DFT results

Formula & Space group & Method & G_VRH [GPa] & Young's modulus E in the Hill approximation [GPa] & C11 [GPa] & C12 [GPa] & C13 [GPa] & C33 [GPa] \\
\hline
GaBAsSb & R3m & MACE-MPA-0 (machine-learned potential) & 36.16 & 92.92 & 127.8 & 50.01 & 39.67 & 133.5 \\